[SG4] MgTiN2 [Pnma]: mean electron mass = 0.68 electron masses